Simulation summary

formula & system & functional & remark & result \\
\hline
amorphous HfO2 with 6.7 OH per 100 Å² of surface & tetrakis(ethylmethylamido)hafnium adsorbed on a full inhibitor layer of trimethoxy(propyl)silane (bound by Si(nPr)(OMe)3 + H* → SiC5H13O2* + CH4O; 2.5 per nm²), A = 1.19 nm² per cell & transition-state theory on HSE06-D3(BJ)//r2SCAN+rVV10 & not checked against measurements; one patch of a glass that a learned potential made; with estimated vibrations & log10 of the rate constant of molecular desorption in s⁻¹ (150 °C) 12.3 \\
methylated amorphous SiO2 with 2.8 Si-CH3/nm² and 1.4 OH/nm² (model of SiOCH) & MoO2Cl2 adsorbed on a full inhibitor layer of (dimethylamino)trimethylsilane (bound by SiMe3(NMe2) + H* → SiC3H9* + C2H7N; 0.7 per nm²), A = 1.45 nm² per cell & transition-state theory on optB88-vdW//r2SCAN+rVV10 & not checked against measurements; one patch of a glass that a learned potential made; the slab may have a lower form; with estimated vibrations & log10 of the rate constant of molecular desorption in s⁻¹ (250 °C) 11.8; log10 of the rate constant of molecular desorption in s⁻¹ (400 °C) 12.8 \\
bare Mo(110) & Mo(CO)6 adsorbed on a full inhibitor layer of pyrrole (bound by pyrrole → C4H4N* + ½ H2; 4.6 per nm²), less one molecule per cell,, 1.54 nm² cell & transition-state theory on optB88-vdW//r2SCAN+rVV10 & not checked against measurements; with estimated vibrations & log10 of the rate constant of molecular desorption in s⁻¹ (150 °C) 12.5 \\
clean (111) surface of copper & tetraisopropoxohafnium adsorbed on a full inhibitor layer of butanethiol (bound by BuSH → C4H9S* + ½ H2; 6.1 per nm²), less one molecule per cell,, A = 1.48 nm² per cell & transition-state theory on rev-vdW-DF2//r2SCAN+rVV10 & not checked against measurements; with estimated vibrations & log10 of the rate constant of molecular desorption in s⁻¹ (150 °C) 12.1 \\